When BaSr<sub>2</sub>RhO<sub>5</sub> [Immm, orthorhombic] is calculated with r2SCAN+rVV10 (remark: doubtful: the average over energy may be far from the value at the Fermi level itself, and can even change the other way), the density of states within about 0.2 eV of the Fermi energy is 0.420 states/eV per atom. We ran DFT (PBEsol) on In2AlAsSb2 [F222] and found that its density of states within about 0.2 eV of the Fermi energy is 0.395 states/eV per atom. When CoNi2CuSn4 [P3m1] (+3.38% shear strain between [0001] and [11-20]) is calculated with rVV10, the density of states within about 0.2 eV of the Fermi energy is 0.585 states/eV per atom. We ran MS-B86bl on CoPdNi<sub>2</sub>Si<sub>4</sub> [Pm, monoclinic] ((001) in-plane biaxial strain of +3%) and found that its density of states within about 0.2 eV of the Fermi energy is 0.279 states/eV per atom, its total energy per atom referenced to zero strain is 20.14 meV per atom and its average in-plane normal stress (+ tensile, − compressive) is 8.207 GPa.